DFT results

Calculations on Y$_6$In$_2$N in Fm$\bar{3}$m, #225 with r²SCAN yield a CIELAB lightness of 76, a CIE a* of 7, a b* coordinate in CIELAB colour space of 2 and a CIELAB chroma C* of 7.
Calculations on Sc$_2$Pd$_3$Cu$_2$ in C2/m, #12 with r²SCAN yield a CIELAB lightness of 74, a CIE a* of 2, a b* coordinate in CIELAB colour space of 1 and a CIELAB chroma C* of 2.
With r²SCAN, we obtain for TiCuGa in Imma a CIELAB lightness of 76, a CIE a* of 1, a b* coordinate in CIELAB colour space of 6 and a CIELAB chroma C* of 6.
With r2SCAN+rVV10, we obtain for CaPdBi$_3$ in Amm2, #38 a CIELAB lightness of 84, a CIE a* of 0.00, a b* coordinate in CIELAB colour space of 10 and a CIELAB chroma C* of 10.